DFT results

Crystal & Space group & Functional & Modulus of rigidity [GPa] & E [GPa] \\
\hline
Cu$_{2}$CaSrO$_{4}$ & P4/mmm & r2SCAN+rVV10 & 77 & 195 \\
NpAgCsS$_{3}$ & Cmcm & DFT (r2SCAN) & 21 & 52 \\
Na2AuBi & Cmcm & DFT (r2SCAN) & 13 & 34 \\
caesium niobate & P-1 & DFT (r2SCAN) & 15 & 39 \\
Al$_{2}$Ni$_{9}$O$_{12}$ & C2/m & r2SCAN+U & 109 & 277 \\
OsTcTi$_{2}$ & Fm-3m & DFT (r2SCAN) & 105 & 274 \\
Au$_{2}$Gd$_{2}$Ce & Pbam & DFT (r2SCAN) & 18 & 49 \\
V$_{2}$TaB$_{4}$ & Immm & DFT (PBE) & 223.8 & 532 \\